| Formula | Symmetry | Theory | Result |
|---|---|---|---|
| Sr2Pd2Pt | Immm, #71 | r2SCAN | 450 nm reflectance 46 %; 550 nm reflectance 43 %; 633 nm reflectance 43 %; 650 nm reflectance 44 % |
| Sc4B3C4 | Cmmm, #65 | r2SCAN | plasma energy ħω_p 3.49 eV; Fermi-surface rms average of vF 4.44 ×10⁵ m/s; ρλ 20.7 ×10⁻¹⁶ Ω m²; smallest intraband plasma frequency 2.45 eV; ωp,max 4.02 eV; best-axis ρλ 15.8 ×10⁻¹⁶ Ω m² |
| Na2Mn2CrO6 | C2, #5 | r2SCAN+U | energy above the convex hull 17 meV per atom; theoretical density 4.13 g/cm^3 |
| SrNbSbO6 | P-31c | r2SCAN | ⟨V_Bader⟩(Sr) 17.9 Å3; ⟨V_Bader⟩(Nb) 9.0 Å3; ⟨V_Bader⟩(Sb) 9.0 Å3; ⟨V_Bader⟩(O) 15.8 Å3 |
| C4H6PtS6 | P21/c, #14 | r2SCAN+rVV10 shifted to the HSE06 gap | refractive index at 589 nm at 18° to the c axis 1.99; refractive index for 589 nm light polarised at an angle of 41° to the a-axis 2.64; real part of the refractive index for E ∥ b at 589 nm 2.91 |
| Ni8Ge2P | Immm, #71 | r2SCAN | volume-normalised absorption cross-section of a small spherical particle in water over 400–700 nm 22 μm²/μm³; volume-normalised absorption cross-section of a small spherical particle in water over 700–1350 nm 4.9 μm²/μm³ |
| La12Ni6Zn | Im-3, #204 | r2SCAN | Vzz(La) -6.53 ×10²¹ V/m²; electric field gradient asymmetry η at the lanthanum nucleus 0.41; magnitude of the La quadrupole coupling constant 32.5 MHz; maximum lanthanum nuclear quadrupole resonance (NQR) frequency 6.85 MHz; Vzz(Ni) 6.73 ×10²¹ V/m²; electric field gradient asymmetry η at the nickel nucleus 0.49 |
| In3SbSe2 | I4/mmm, #139 | r2SCAN+rVV10 | N_5s(EF) of In in states/(eV·In atom) 0.22; N_5p(EF) of In in states/(eV·In atom) 0.13; N_5s(EF) of Sb in states/(eV·Sb atom) 0.028; N_5p(EF) of Sb in states/(eV·Sb atom) 0.24; N_4p(EF) of Se in states/(eV·Se atom) 0.21 |
| LaCoNb2N4 | Cmcm, #63 | r2SCAN | magnetic moment per atom 0.00 μB/atom |
| KPu2O7 | Pm | r2SCAN+U | magnetic moment per atom 0.00 μB/atom |
| AgBrCl6 | P-1, #2 | r2SCAN+rVV10 | formation energy -0.24 eV per atom |
| orthorhombic NaBH4 | - | r2SCAN | electron m* (∥ b) 0.58 m0; c-axis electron effective mass 0.66 m0; electron effective mass along the a axis 1.0 m0 |